Crystal & Space group & System & Functional & Average volume per atom [A^3/atom] \\
\hline
MoCoNi2Si5 & Imm2 & -2% biaxial strain in the (100) plane & DFT (r2SCAN) & 13 \\
tetragonal La$_4$AsTe$_7$ & P-4m2, No. 115 & - & DFT (r2SCAN) & 31 \\